Simulation summary

Compound	Space group	System	Functional	Remark	Result
(0001) surface of β-Si3N4 covered with 6.0 F/nm² and 6.0 NH/nm²	-	etch step (*N)SiF3 + CHF3(g) → *N(CHF2) + SiF4(g) (CHF3 breaking the last Si-N back bond; once the site has reacted with 2 HF), lateral cell area of 1.50 nm²	RPBE//r²SCAN+rVV10	r2SCAN+rVV10 missed its lab check on barriers; a lower path may exist	forward activation barrier starting from the adsorbed reactant 3.53 eV; ETS relative to the separated reactants 3.64 eV; Ea,rev (from the adsorbed products) 3.96 eV; overall barrier including desorption (largest rise from any state to a later one) 3.64 eV
dissociation of adsorbed SiBr2N(CH3)2 into adsorbed N(CH3)2 and SiBr2 on the Si-terminated (112) surface of tetragonal WSi2	-	-	harmonic transition-state theory on rev-vdW-DF2	this method missed its lab check on barriers	log10 of the forward rate constant in s⁻¹ at 200 °C 11.1; log10 of the forward rate constant in s⁻¹ at 300 °C 11.5; log10 of the forward rate constant in s⁻¹ at 400 °C 11.7; log10 of the reverse reaction rate per site in s⁻¹ at unit coverages and 300 °C 10.3
strontium-doped HfO2 in the polar Pca2_1 phase, Sr on 3.12% of cation sites with compensating V_O on 1.56% of O sites	-	coherent with the (111) plane of the polar phase at -3% biaxial strain, in its own most stable orientation, one SQS supercell (Hf31SrO63)	r²SCAN+rVV10	not checked against measurements	smallest of the three pseudocubic lattice parameters 4.982 angstrom; median of the three pseudocubic lattice parameters 5.003 angstrom; longest pseudocubic lattice parameter 5.177 angstrom
the gas-phase dissociative electron attachment e⁻ + MeC≡CMe → CH3CCCH2⁻ + H	-	parent molecule: 2-butyne	B2GP-PLYP-D3(BJ)//ωB97X-D3(BJ)	not checked against measurements	0 K thermochemical limit for the reaction 3.17 eV
Co	P63/mmc	free-standing 1.05 nm diameter [0001] nanowire, 33 atoms per repeat, 300 K, current along the wire	r²SCAN on rescaled PBEsol geometries	not checked against measurements; a lower magnetic state may have been missed; the k-mesh may miscount a channel	ballistic quantum conductance at ΔEF = -0.2 eV 8.20 G₀; ballistic quantum conductance at ΔEF = -0.1 eV 9.04 G₀; ballistic quantum conductance at ΔEF = +0.1 eV 10.1 G₀; ballistic quantum conductance at ΔEF = +0.2 eV 10.5 G₀
Si(110) slab with one H adsorbed on each Si atom of the top layer	-	reaction Si-H* + B2H6 → Si-B2H5* + H2, lateral cell area: 1.25 nm²	ωB97M-V//r²SCAN+rVV10	r2SCAN+rVV10 missed its lab check on barriers; a lower path may exist	ETS − EIS, with the adsorbed state as initial state (IS) 2.09 eV; apparent activation energy relative to the separated reactants 1.86 eV
interstitial H in a W(001)/orthorhombic Hf0.5Zr0.5O2/W(001) stack	-	embedded 3.0 Å in the electrode at interface 1, 7.5×10¹³ cm⁻²	hybrid DFT (HSE06)	one site in one model	QTAIM atomic charge of H -0.58 e
hydrogen-containing amorphous carbon (36 at.% H, cell formula C96H54)	-	one CO2 molecule, at the bottleneck of one simulation cell, centered 1.74 Å from the nearest atom of the unperturbed glass, shortest guest–host contact C···H 1.78 Å	PBE0-D3(BJ) on r²SCAN+rVV10 geometries	not checked against measurements; the glass is a bond-switching model; for the intact gas, which may also react with the glass	Ea for permeation (highest transition state on the easiest route through the glass vs. the free gas) 2.18 eV; energy barrier for diffusion along the easiest path through the glass (highest point minus lowest-energy site) 2.54 eV
chlorine-terminated Ge(001)-2×1 surface	-	reaction SiCl2(g) + Cl* → SiCl3* (insertion in a surface bond) at a surface Ge atom, 2.56 nm² slab cell	RPBE//r²SCAN+rVV10	not checked against measurements	binding energy before reaction (negative if bound) 0.17 eV; reaction energy relative to the separated reactants -0.84 eV
(101) surface of α-cristobalite SiO2 with 4.9 Q³ silanols/nm²	-	band of the antisymmetric deformation of CH3 bonded to N (8 modes per cell) at the reacting site before the step O-Hf(C5H5)(NMe2)2* → O-HfH(C5H5)(NMe2)* + MeN=CH2 (earlier: HfCp(NMe2)3 binds at O-H and loses NMe2 as HNMe2), lateral cell size 1.6 nm²	rev-vdW-DF2	not checked against measurements	per-cell infrared absorption intensity for light polarized normal to the surface 16 km/mol
(2×2)-O/Ru(0001) (1/4 ML O, hcp) with an additional 11.9 Cl nm⁻² adsorbed	-	lateral cell area of 1.01 nm²	r²SCAN+rVV10	a rebuilt layer, which a real surface needn't reach	average Bader atomic charge before the modification, for lifted surface Ru bonded to 5 of the added Cl 0.11 e; mean Bader charge of lifted surface Ru bonded to 5 Cl from the added atoms, after modification 1.19 e; mean length of the intact back bonds to O, Ru before the modification (lifted surface Ru bonded to 5 Cl of the added atoms) 2.524 Å; mean length of the intact back bonds to O, Ru after the modification (lifted surface Ru bonded to 5 Cl of the added atoms) 2.620 Å
dissociation of adsorbed MoNI3 into adsorbed MoI3 and N on Mo/N-terminated β-Mo2N(001)	-	-	optB88-vdW//rev-vdW-DF2	this method puts whole depositions too far uphill; the program warned about an electronic state	reaction energy with each species adsorbed separately 0.58 eV
wurtzite GaN with Mg on 12.5% of the cation sites and Hf on 12.5% of the cation sites	-	stress-free, one quasi-random Ga36Mg6Hf6N48 cell	DFT (LDA)	not checked against measurements	vL along c at constant D 6.75 km s⁻¹
Cl interstitial in amorphous In-Ga-Zn-O (In:Ga:Zn = 1:3:2)	-	position occupied in the -1 charge state by chloride, with bond distances of 2.40 Å (Ga–Cl) and 2.68 Å (Zn–Cl), εF at the CBM, Cl chemical potential taken from ½Cl2	hybrid DFT (HSE06)	a learned potential made the glass; not checked against measurements; one site in one model	defect formation energy, q = -1 -0.96 eV
perovskite SrHfO3 with 1 Sc for Hf and 1 interstitial H in 8 formula units	-	lowest arrangement found, stress-free, space group P1, pseudocubic axes a ≤ b ≤ c	DFT (LDA)	not checked against measurements; includes local shifts around the defects	avg. Hf polar shift ∥ a 0.009 angstrom; average Hf polar off-centering along b 0.003 angstrom; mean Hf polar displacement along the c axis 0.014 angstrom; P_ion (formal charges) 2.5 μC/cm2
the reaction CH3F* → CH3* + F* on Ni-terminated δ-Ni2Si(100) (axes b < a < c)	-	-	rev-vdW-DF2	not checked against measurements	reaction energy with each species adsorbed separately -1.28 eV